* Rh(111) with 25% of its top-layer atoms replaced by Au: DFT-PBEsol (remark: the added element's arrangement is assumed) work function φ 5.38 eV
* bare tetragonal W2N(001), of the β-Mo2N type, in the lower form that is left once adsorbed H2S is removed: r2SCAN+rVV10 (remark: the clean slab may have lower forms; the surface is metastable, as it has a lower form) work function φ 3.90 eV
* nickel silicide NiSi2 [Fm-3m, no. 225], (311) facet, outer planes as cut: Si/Si/Ni/Si at depths of 0.0/0.8/1.2/1.6 Å: r2SCAN+rVV10//rev-vdW-DF2 (remark: not checked against measurements) work function φ 4.87 eV [observed: NiSi2 (Fm-3m): work function = 5.03 eV]
* ZrAl3 [I4/mmm], (103) surface, outer planes as cut: Al/Al/Al/Zr at depths of 0.0/0.4/0.8/1.2 Å, axes: 4.0 × 4.0 × 17.3 Å: r2SCAN+rVV10//rev-vdW-DF2 (remark: not checked against measurements) work function φ 4.36 eV [observed: ZrAl3 (phase not stated): work function = 3.31 eV (1400 K, approximate)]